O-site N near the a-HfO<sub>2</sub>/a-InGaZn<sub>4</sub>O<sub>7</sub> interface, d = 2.8 Å from interface 2 into a-HfO<sub>2</sub>, first shell 3 Hf / 1 Zn
functional: HSE
remark: one site in one model; includes a wider rearrangement of the stack; not converged with the cell's size; this method missed its lab check; includes rebonding
mass-weighted displacement ΔQ between the charge states (+5/+2): 26.6 amu^½ Å

hexagonal La2O3 in P-3m1, Sb on La's site, net spin 0 μB at charge +2 and 1 μB at charge +1, in a metastable form at charge +2
functional: HISS
remark: one charge is never the lowest (negative U)
mass-weighted displacement ΔQ between the charge states (+2/+1): 4.48 amu^½ Å
largest displacement of an atom between the charge states (+2/+1): 0.41 Å

alpha-Al2O3 in R-3c, Ge on Al's site next to a vacancy of O, net spin 0 μB at charge +3 and 1 μB at charge +2, in a metastable form at charge +3
functional: r²SCAN
remark: one charge is never the lowest (negative U); the pair isn't bound at some charges
mass-weighted displacement ΔQ between the charge states (+3/+2): 2.79 amu^½ Å
largest displacement of an atom between the charge states (+3/+2): 0.28 Å

rutile SnO<sub>2</sub>, N incorporated on the O sublattice (N<sub>O</sub>), M<sub>tot</sub> = 1 μ_B at q = +4, M<sub>tot</sub> = 2 μ_B at q = +3, metastable state at q = +4
functional: HISS
remark: it has rearranged away from the named sites; the same atoms are lower as another defect; one charge is never the lowest (negative U); an unsure charge correction
mass-weighted displacement ΔQ between the charge states (+4/+3): 6.52 amu^½ Å
largest displacement of an atom between the charge states (+4/+3): 0.66 Å

beta-Si3N4 in P63/m, C on Si's site next to a vacancy of N, on the N site with 3 Si neighbours at a mean 1.73 Å, net spin 1 μB at charge +2 and 0 μB at charge +1
functional: HSE
remark: one charge is never the lowest (negative U)
mass-weighted displacement ΔQ between the charge states (+2/+1): 2.81 amu^½ Å
largest displacement of an atom between the charge states (+2/+1): 0.35 Å

β-Ga<sub>2</sub>O<sub>3</sub> in C2/m, Mo incorporated on the Ga sublattice (Mo<sub>Ga</sub>), on Ga bonded to 6 O at 2.00 Å on average, magnetization 0 μB per cell at charge +3 and 1 μB per cell at charge +2, not the lowest-energy form at charge +3
functional: DD-r²SCAN
mass-weighted displacement ΔQ between the charge states (+3/+2): 2.75 amu^½ Å
largest displacement of an atom between the charge states (+3/+2): 0.14 Å

monoclinic ZrO<sub>2</sub>, N incorporated on the O sublattice (N<sub>O</sub>), on O bonded to 3 Zr at 2.09 Å on average, magnetization 0 μB per cell at charge +3 and 1 μB per cell at charge +2, not the lowest-energy form at charge +2
functional: DD-r²SCAN
remark: one charge is never the lowest (negative U); the spin is unsure
mass-weighted displacement ΔQ between the charge states (+3/+2): 5.00 amu^½ Å
largest displacement of an atom between the charge states (+3/+2): 0.87 Å

monoclinic HfO<sub>2</sub> in P2<sub>1</sub>/c, Lu–vacancy complex (Lu<sub>Hf</sub>–V<sub>O</sub>), O site with 3 Hf ligands, mean bond length 2.08 Å, net spin moment 1 μB when the charge is 0 and 0 μB when it is -1
functional: DD-r²SCAN
mass-weighted displacement ΔQ between the charge states (0/-1): 2.99 amu^½ Å
largest displacement of an atom between the charge states (0/-1): 0.13 Å